1. trigonal InPbCsCl6 (P312, trigonal), under uniaxial strain of -2.4% in the [11-20] direction, other dimensions fixed: GGA-PBEsol lowest zone-centre optic mode frequency (negative when imaginary) -25.88 1/cm
2. tetragonal MnCu2I4 (I-42m, tetragonal): GGA-PBEsol electron effective mass m* 2.54 m_e